First-principles data

Mg2SSe (I-42d) by DD-r²SCANH → calculated minimum direct band gap 4.879 eV